DFT (PBE) gives Ti2SnMoS8 in P3m1 (remark: doubtful: it includes the strain energy of another functional's geometry) a formation energy of -0.7 eV/atom.